First-principles data

ordered MoSe<sub>1.5</sub>S<sub>0.5</sub> (space group P-6m2, no. 187); r2SCAN+rVV10 and r2SCAN; maximum thickness-shear electromechanical coupling coefficient k² 0.0 %; maximum effective transverse piezoelectric coefficient e<sub>31</sub>,f 0.00 C m⁻²; maximum energy harvesting figure of merit 0 GPa